Crystal & Symmetry & System & Theory & Remark & Result & expt. \\
\hline
ZrZn4P2As2 & P4/mmm, #123 & Ge_As center (8-fold site), dopant: Ge, 25% & PBE & - & lattice constant a 3.942 Å; lattice constant c 11.58 Å; mean distance from the doped site to its 8 nearest neighbours 2.623 Å; change in volume per atom -0.711 % & - \\
CdZn4S4Se & R3m & - & PET-MAD-S 1.6 (machine-learned potential) & - & shear modulus (Hill average) 27.61 GPa; Young's modulus (Hill average) 72.90 GPa; elastic constant C11 109.9 GPa; elastic constant C12 46.51 GPa; elastic constant C13 42.27 GPa; elastic constant C33 126.8 GPa & - \\
YSc6InN8 & Cmmm & neutral Sc vacancy (site 2 of 2), 32-atom cell & PBE & - & mean outward shift of the defect site's first shell of neighbours 0.135 Å; largest shift of a host atom 0.147 Å & - \\
ordered K0.5Na0.5Y2CuS4 & Amm2, #38 & - & PBE & doubtful: it includes the strain energy of another functional's geometry & formation energy -1.68 eV per atom & - \\
Si2CGe & P63mc & neutral Ge-on-Si antisite (4-fold site), 32-atom cell, from the pure elements & PBE & - & formation energy 0.57 eV & - \\
(100)-oriented ordered Sn0.5Si0.5 surface & Pmma, #51 & H-terminated 8.6 Å slab & PET-OMAD-S (machine-learned potential) & - & surface energy relative to the bulk and H2 molecules 0.263 J/m² & - \\
L10 FePt & P4/mmm & (110) surface, 7.6 Å film & PBE & doubtful: it includes the strain energy of another functional's geometry & surface energy 2.14 J/m² & - \\
SbRhS4 & - & 2D slab & PBEsol & - & lattice constant a 3.584 Å; lattice constant b 12.32 Å; height between the outermost atoms 2.962 Å & - \\
HfSnS4 (hafnium tin sulfide) & P-3m1, #164 & In_Sn center, sublattice concentration 1/4 & PET-OMat-S+D3(BJ) (machine-learned potential) & - & substitution energy 0.71 eV & - \\
GaAlSb2 & R3m & (11-20) surface, 11.0 Å film & PBE & - & mean distance to the nearest neighbour 2.677 Å; distance between the film's outermost nuclei 9.329 Å; shortest distance between two atoms 2.655 Å & - \\
La2Zn6Pb3Si (lanthanum zinc lead silicide) & P-6m2, #187 & - & r²SCAN & - & volume 22.6 Å³ per atom & - \\
(001)-oriented TiGeO4 surface & P-42_1m, #113 & slab thickness = 17.6 Å & r²SCAN & - & electron affinity 4.03 eV & - \\
scheelite HfGeO4 & - & v_O^× center, 24-atom supercell, referenced to the pure elements & RPBE & doubtful: it includes the strain energy of another functional's geometry & formation energy 3.24 eV & - \\
gahnite (Al2ZnO4) & - & - & MACE-MPA-0 (machine-learned potential) & - & formation energy -2.78 eV per atom & formation enthalpy -2071 kJ/mol (298 K) \\
Th-Pt compound ThPt3 & P6_3/mmc, #194 & - & MACE-MPA-0 (machine-learned potential) & - & volume 19.2 Å³ per atom & - \\
MoPt & Pmma & (001) surface, 4.9 Å film & r2SCAN+rVV10 & - & work function 5.17 eV & - \\
ordered Ge0.5Si4.5C & Cm, #8 & Al_Si center (site 4 of 9), sublattice concentration 1/18 & r²SCAN & - & substitution energy 0.33 eV & - \\
ordered Sc0.5In0.5N & P4/mmm, #123 & - & PBE & - & formation energy -0.74 eV per atom & - \\
ordered Si1.5Ge0.5C & Imm2, #44 & - & MACE-MPA-0 (machine-learned potential) & without LO-TO splitting & highest zone-center phonon frequency 588 cm⁻¹ & - \\
BiCuOTe & P4/nmm, #129 & P_Te center, sublattice concentration 1/8 & PBE & - & lattice constant a 4.042 Å; lattice constant c 9.641 Å; mean distance from the doped site to its 4 nearest neighbours 2.357 Å; change in volume per atom -1.827 % & - \\
GaAl2P3 (gallium aluminum phosphide) & Imm2, #44 & - & PBE & - & computed band gap 1.65 eV & - \\
NbTiSiGe & Cm, #8 & - & r²SCAN & - & lattice constant a 8.847 Å; lattice constant b 3.610 Å; lattice constant c 4.633 Å & - \\
ordered HfS1.5Se0.5 & Cm, #8 & 2D slab, layer number N = 1 & rVV10 & - & electron affinity 5.21 eV & - \\
Ta-W compound TaW6 & C2/m, #12 & (001) surface plane, slab thickness = 14.0 Å & SevenNet-0 (machine-learned potential) & - & surface energy 3.95 J/m² & - \\